compound	system	method	remark	result
non-crystalline In-Ga oxide of metal composition In:Ga = 1:1	O atom (bonded to 1 In and 2 Ga at 1.82 to 2.08 Å), pristine structure from quench run 8	LAK on r²SCAN geometries	such values missed their lab check; a learned potential made the glass	¹⁷O quadrupolar coupling constant C_Q 4.58 MHz
ferroelectric orthorhombic HfO₂	(F_O–Sr_Hf) defect complex, global-minimum configuration found for each charge state	HSE06	not checked against measurements	(-1/-3) charge transition level above the VBM at -1.5% hydrostatic volume change 5.785 eV; (-1/-3) charge transition level above the VBM at +1.5% hydrostatic volume change 5.724 eV; (-1/-3) charge transition level above the VBM at -2% biaxial strain in the (001) plane 5.703 eV; (-1/-3) charge transition level above the VBM at +2% biaxial strain in the (001) plane 5.749 eV; (-1/-3) charge transition level above the VBM at -1% strain under uniaxial stress along [100] 5.739 eV; (-1/-3) charge transition level above the VBM at +1% strain under uniaxial stress along [100] 5.764 eV